Computed values

Formula & Symmetry & Theory & Result \\
\hline
Cd$_2$Zn$_3$S$_3$Te$_2$ & Cm & Stillinger-Weber (force field) & average volume per atom 25.0 A^3/atom \\
Cd$_2$C$_3$ & C2/m & DFT-PBEsol & computed direct band gap 0.434 eV \\
Ga$_2$AlSb$_3$ & C222$_1$ & MGGAC & computed direct band gap 1.530 eV \\
GaAlAsN & P3m1 & DFT-PBEsol & bulk modulus B$_0$ 96 GPa \\